Simulation summary

formula & space group & method & total (electronic + ionic) dielectric constant \\
\hline
defect chalcopyrite HgAl2S4 & - & r2SCAN+rVV10 & 9.7 \\
LiRaBr3 & Pm-3m & r2SCAN+rVV10 & 22.2 \\